InAg2Ca in Fm-3m, (110) face, 4.9 Å thin film / hybrid DFT (HSE06) (remark: doubtful) / work function φ 3.09 eV